* Y$_2$TiNbSi$_2$ (P-4m2), neutral Ti-on-Nb antisite defect, 24-atom cell: DFT-PBEsol density of states N(E) averaged over approximately E$_F$ ± 0.4 eV 0.934 states/eV per atom, spin polarization near E$_F$ 1.87 %, total spin magnetic moment of the cell 0.904 μB, max. atomic spin moment m$_s$ 0.079 μB
* WMo9 (P4/mmm): SG4 (remark: doubtful) density of states N(E) averaged over approximately E$_F$ ± 0.2 eV 0.621 states/eV per atom
* LaCoRhPt$_3$ (Imma): r2SCAN+rVV10 (remark: not the ground state; doubtful: it includes the strain energy of another functional's geometry) enthalpy of formation -0.60 eV/atom
* (100) YZnRhGe$_2$ surface (I-4m2), 4.0 Å film: HSE12s work function Φ 3.97 eV
* ScCuSSe (C2/m): r2SCAN+D3(BJ) V/N 19.1 Å3/atom
* Ni4CuIn (F-43m), neutral O interstitial, 24-atom cell, from the pure elements: DFT-r2SCAN (remark: not the ground state; doubtful) ΔE$_f$ -0.54 eV
* KMnCO$_3$F (P-6c2), substitutional Au impurity at the Mn site, 1 in 6: DD-r2SCANH (remark: not the ground state) computed largest spacing between adjacent energy levels near the Fermi level 4.400 eV, computed E$_{gap}$ (HOMO-LUMO) 4.400 eV, total spin magnetic moment of the cell 24 μB, max. atomic spin moment m$_s$ 4.490 μB
* Nb2Si (I4/mcm), (101) surface, 7.8 Å film: PET-OMat-S (machine-learned potential) E$_{surf}$ 2.32 J/m^2
* Ti$_2$CO (I4$_1$/amd), substitutional P impurity at the C site, 1 in 8: DFT-r2SCAN density of states N(E) averaged over approximately E$_F$ ± 0.4 eV 0.391 states/eV per atom
* Ca$_2$Au$_6$Sb, film with its surfaces parallel to the (10-10) planes, about 11 Å thick (on the ordered crystal's own axes): HSE12s density of states N(E) averaged over approximately E$_F$ ± 0.2 eV 0.290 states/eV per atom
* (110) Ca$_2$PtPd surface (Fm-3m), 9.7 Å film: DFT-HSE06 work function Φ 3.01 eV
* Ti6FeGe2 (P-62m): DFT-PBEsol density of states N(E) averaged over approximately E$_F$ ± 0.4 eV 1.058 states/eV per atom
* ZrNbCN (P4mm): SevenNet-l3i5 (machine-learned potential) enthalpy of formation -1.04 eV/atom
* BeZnTe2, (010) film, about 8 Å thick ({11-20} on the underlying hexagonal axes), with S for the outermost Te: DFT-HSE06 computed minimum direct band gap 3.472 eV
* LaAuO$_3$ (P2$_1$/m), substitutional Mg impurity at the Au site, 1 in 6: DFT-PBEsol total spin magnetic moment of the cell 1 μB, max. atomic spin moment m$_s$ 0.123 μB
* (100) Rh$_6$CoPt$_2$ surface (C2/m), 21.6 Å film: DFT-PBEsol density of states N(E) averaged over approximately E$_F$ ± 0.2 eV 1.499 states/eV per atom, spin polarization near E$_F$ 1.87 %, max. atomic spin moment m$_s$ 1.849 μB
* Ti$_4$InGa (C2/m): DFT (LDA) density of states N(E) averaged over approximately E$_F$ ± 0.2 eV 0.891 states/eV per atom
* Ag3AsSe4 (P-43m), Ge substituting for As, 1 in 4: DFT-HSE06 (remark: doubtful: it includes the strain energy of another functional's geometry) substitution energy -0.56 eV
* La4PdNi (P4/mcc), neutral La interstitial, 24-atom cell, from the pure elements: SOGGA (remark: doubtful: it includes the strain energy of another functional's geometry) ΔE$_f$ 0.98 eV
* SnSbSe3 (R-3): r2SCAN+rVV10 589 nm reflectivity 40.06 %, real part of the complex refractive index at 589 nm 3.995, Im(ñ) at 589 nm 1.307, real part of the complex refractive index at 193 nm 1.488, Im(ñ) at 193 nm 1.902
* (10-10) Y$_3$PdAl$_5$ surface (P-62m), 18.1 Å film: SOGGA density of states N(E) averaged over approximately E$_F$ ± 0.2 eV 0.578 states/eV per atom
* (100) BaZnGe$_3$ surface (I4mm), 7.1 Å film: PET-OMat-S (machine-learned potential) E$_{surf}$ 0.43 J/m^2
* Cd3Zn4S4Se3 (R3m), neutral O interstitial, 42-atom cell: DFT-r2SCAN maximum host-atom displacement 1.296 Å
* ZrVSnSe$_6$ (Cm), nanosheet, 2 layers: DFT (LDA) density of states N(E) averaged over approximately E$_F$ ± 0.2 eV 0.503 states/eV per atom, max. atomic spin moment m$_s$ 1.001 μB